Simulation summary

Calculations on C4H9Br2NO2Pb2 in P-1 with DFT (r2SCAN) yield a r2SCAN band gap without spin-orbit coupling of 3.48 eV. With DFT (r2SCAN), we obtain for orthorhombic SrAu2SiSe4 in I222, #23 a r2SCAN band gap without spin-orbit coupling of 0.97 eV. With DFT (r2SCAN), we obtain for SrAlF5 in P212121 a r2SCAN band gap without spin-orbit coupling of 8.47 eV. Calculations on tetragonal CaAg2F8 in P4/mcc, #124 with DFT (r2SCAN) yield a r2SCAN band gap without spin-orbit coupling of 1.80 eV. With DFT (r2SCAN), we obtain for C2H8N2O7V2Zn2 in P21 a r2SCAN band gap without spin-orbit coupling of 3.41 eV. Calculations on monoclinic V2O3(SeO3)2 in P21/c, #14 with DFT (r2SCAN) yield a r2SCAN band gap without spin-orbit coupling of 2.23 eV. In experiments on CaTaO2N (Pnma), the optical gap is 2.4 eV (powder, diffuse reflectance onset). Calculations on monoclinic CaTaO2N in P21/c, #14 with DFT (r2SCAN) yield a r2SCAN band gap without spin-orbit coupling of 1.59 eV. With DFT (r2SCAN), we obtain for trigonal Ba3SrGe2O8 in P-3m1, #164 a r2SCAN band gap without spin-orbit coupling of 4.91 eV. Calculations on rhombohedral SrSiO3 in R-3c, #167 with DFT (r2SCAN) yield a r2SCAN band gap without spin-orbit coupling of 5.11 eV. With DFT (r2SCAN), we obtain for orthorhombic Cs4AgI3 in Cmmm, #65 a r2SCAN band gap without spin-orbit coupling of 2.47 eV. Calculations on triclinic C11H17CdCl2N3 in P-1, #2 with DFT (r2SCAN) yield a r2SCAN band gap without spin-orbit coupling of 2.53 eV. With DFT (r2SCAN), we obtain for hexagonal Ca2Ti3O8 in P63mc, #186 a r2SCAN band gap without spin-orbit coupling of 2.95 eV. Calculations on Tl6MgBr8 in Fm-3m with DFT (r2SCAN) yield a r2SCAN band gap without spin-orbit coupling of 2.67 eV. Calculations on SrAgAlF6 in P-31c with DFT (r2SCAN) yield a r2SCAN band gap without spin-orbit coupling of 3.51 eV. With DFT (r2SCAN), we obtain for monoclinic Cs3In3(PO4)4 in C2/c, #15 a r2SCAN band gap without spin-orbit coupling of 4.04 eV. With DFT (r2SCAN), we obtain for triclinic C17H13FN2OS in P-1, #2 a r2SCAN band gap without spin-orbit coupling of 1.93 eV. With DFT (r2SCAN), we obtain for cubic Tl4Pa3NbO12 in Im-3m, #229 a r2SCAN band gap without spin-orbit coupling of 2.46 eV. Calculations on monoclinic C10H12I4N2Pb in P21/c, #14 with DFT (r2SCAN) yield a r2SCAN band gap without spin-orbit coupling of 2.36 eV. Calculations on monoclinic C12H8Br2N2O2Ru in Pc, #7 with DFT (r2SCAN) yield a r2SCAN band gap without spin-orbit coupling of 2.22 eV. Calculations on BaGaThN3 in P21/m with DFT (r2SCAN) yield a r2SCAN band gap without spin-orbit coupling of 1.51 eV. Calculations on triclinic C14H30N2O14 in P-1, #2 with DFT (r2SCAN) yield a r2SCAN band gap without spin-orbit coupling of 4.94 eV. Calculations on Y2(SO4)3 in Pbcn with DFT (r2SCAN) yield a r2SCAN band gap without spin-orbit coupling of 6.53 eV. Calculations on cubic SnGeF6 in Fm-3m, #225 with DFT (r2SCAN) yield a r2SCAN band gap without spin-orbit coupling of 4.14 eV. With DFT (r2SCAN), we obtain for orthorhombic Ba2CdAs2 in Cmc21, #36 a r2SCAN band gap without spin-orbit coupling of 0.82 eV.